Calculated properties

Crystal & Case & Method & Remark & Energy of the crystal that it was cut from relative to the bulk monoclinic (P21/c) phase [meV per cation] \\
\hline
t-ZrO₂ (112) slab in vacuum (P42/nmc, 8 cation layers) & orientation given for a 3.6 × 3.6 × 5.2 Å bulk cell, each surface with 1 NH in place of 1 O per 37 Å² & LDA on r²SCAN+rVV10 geometries & not checked against measurements & 54.7 \\
t-HfO₂ (110) slab in vacuum (P42/nmc, 6 cation layers) & 1 oxygen per 26 Å² of each face exchanged for 2 fluorine apiece, indices for lattice parameters 3.6, 3.6 and 5.2 Å & LDA on r²SCAN+rVV10 geometries & not checked against measurements & 114.6 \\
slab model of the orthorhombic Pca21 Hf₀.₅Zr₀.₅O₂ (011) surface (free-standing, 8 cation layers) & polar c axis, layer-by-layer Hf/Zr ordering, OH⁻ and H⁺ adsorbed on the positive and negative faces respectively, each at 2 per 37 Å² & HSE06 on r²SCAN+rVV10 geometries & not checked against measurements & 66.5 \\